Computed values

Crystal; Case; Method; Remark; Result
a free-standing (100) film of 6 cation layers cut from polar orthorhombic (Pca21) HfO2; polar axis c, 1×2 cell, bare, doped with 2 N for O and 1 O vacancy per 51 Å² cell, dopants in the middle layers; LDA on r²SCAN+rVV10 geometries; "not checked against measurements; the doped film is only metastable"; "ΔE_sol (reactant NH3, product H2O) 3.244 eV per N; doping-induced change in vacuum-level offset (absolute value) 0.13 eV"
a free-standing (001) film of 6 cation layers cut from polar orthorhombic (Pca21) ZrO2; polar axis c, 1×2 cell, with 2 × (OH⁻ added on the positive face and H⁺ added on the negative face), doped with 2 N for O and 1 O vacancy per 53 Å² cell, dopants in the middle layers; PBEsol on r²SCAN+rVV10 geometries; "not checked against measurements; the doped film is only metastable"; ΔE_sol (reactant NH3, product H2O) 2.786 eV per N
Pca2_1 Hf0.5Zr0.5O2 (001) slab in vacuum (6 cation layers); polar axis c, Hf and Zr in alternate planes, 1×2 cell, with 2 × (OH⁻ added on the positive face and H⁺ added on the negative face), doped with 2 N for O and 1 O vacancy per 53 Å² cell, dopants in the outermost cation layer at the polarization's negative face; r²SCAN on r²SCAN+rVV10 geometries; "not checked against measurements; includes a lasting rearrangement of the host"; ΔE_sol (reactant NH3, product H2O) 1.980 eV per N